Computed values

Formula & Space group & System & Functional & Remark & Surface energy per unit area [J m⁻²] & experimental value \\
\hline
TiNbRu4Al2 & R-3m, #166 & (11-20) slab, slab thickness = 4.3 Å & SevenNet-l3i5 (machine-learned potential) & - & 2.34 & - \\
ordered Mg0.5Zn0.5Se & P3m1, #156 & (11-20) slab, slab thickness = 8.2 Å & DFT-LDA & doubtful: it includes the strain energy of another functional's geometry & 0.48 & - \\
ordered Sn0.5Ge0.5O2 & P2_1/c, #14 & (001) slab, slab thickness = 10.2 Å & GGA-PBE & - & 1.24 & - \\
Li2O & Fm-3m & (110) surface, 4.9 Å film & GGA-PBE & - & 0.95 & - \\
FeB-type TiSi & Pnma, #62 & (100) slab, slab thickness = 9.8 Å & DFT-LDA & doubtful: it includes the strain energy of another functional's geometry & 2.61 & - \\
Al5P3As2 & R3m & (11-20) surface, 7.9 Å film & DFT-LDA & doubtful: it includes the strain energy of another functional's geometry & 1.01 & - \\
CuPt-ordered InGaP2 & R3m & (11-20) surface, 8.0 Å film & PBE+D3 & doubtful: it includes the strain energy of another functional's geometry & 0.78 & - \\
SiO2 & I-4 & (110) surface, 6.3 Å film & GGA-PBEsol & doubtful: it includes the strain energy of another functional's geometry & 1.70 & SiO2 (amorphous): mean surface energy = 0.259 J/m² (296 K, heat of solution) \\
rock-salt BaSe & Fm-3m & (001) surface, 9.8 Å film & GGA-PBEsol & - & 0.33 & - \\
TaTiSi2 & Cmmm, #65 & (100) slab, slab thickness = 10.5 Å & MACE-MPA-0 (machine-learned potential) & - & 2.05 & - \\
L10 CoPt & P4/mmm, #123 & (101) slab, slab thickness = 13.1 Å & GGA-PBEsol & doubtful: it includes the strain energy of another functional's geometry & 2.10 & - \\
LaNbO4 & I41/a & (001) surface, 8.8 Å film & GGA-PBE & - & 0.62 & - \\
ordered Mg0.25Cd0.25Zn0.5S & Cm, #8 & (010) slab, slab thickness = 3.9 Å & GGA-PBEsol & - & 0.40 & - \\
MgO & Fm-3m, #225 & (001) slab, slab thickness = 10.6 Å & GGA-PBE & - & 0.90 & surface energy = 1.2 J/m² ((001) face, extrapolated to 0 K) \\
wurtzite ZnS & P6_3mc, #186 & (10-10) slab, slab thickness = 9.8 Å & PET-OMAD-S (machine-learned potential) & - & 0.46 & - \\
beta-Ge3N4 & P63/m & (0001) surface, 4.6 Å film & revPBE+D3(BJ) & doubtful: it includes the strain energy of another functional's geometry & 2.33 & - \\
VW3 & Cmmm, #65 & (010) slab, slab thickness = 11.1 Å & r2SCAN+SOC & doubtful: it includes the strain energy of another functional's geometry & 3.44 & - \\
GeSb2Se2Te2 & R-3m, #166 & (10-11) slab, slab thickness = 10.6 Å & r2SCAN meta-GGA & - & 0.11 & - \\
FeRh2Ni & P-6m2, #187 & (11-20) slab, slab thickness = 5.2 Å & PET-OMat-S (machine-learned potential) & - & 2.31 & - \\
CsTlClI & P4mm, #99 & (110) slab, slab thickness = 3.5 Å & PET-MAD-S 1.6 (machine-learned potential) & - & 0.11 & - \\
ordered Ga0.8Al0.2P0.2As0.8 & I-4m2, #119 & (100) slab, slab thickness = 6.0 Å & PBE+D3 & - & 0.89 & - \\
In2Ga2AlAs5 & R3m & (11-20) surface, 8.3 Å film & PET-OMAD-S (machine-learned potential) & - & 0.56 & - \\
PtPdGe2 & Pmc2_1, #26 & (010) slab, slab thickness = 12.3 Å & PET-OMAD-S (machine-learned potential) & - & 1.73 & - \\
rock-salt HfN & - & (001) slab, slab thickness = 6.8 Å & GGA-PBE & - & 1.45 & - \\